Simulation summary

formula	symmetry	case	theory	lowest optical phonon at the zone centre (negative if imaginary) [cm⁻¹]
Sr2PtPd3	R-3m, #166	+1.6% (10-10) biaxial strain, out-of-plane dimension fixed	PBEsol	80.47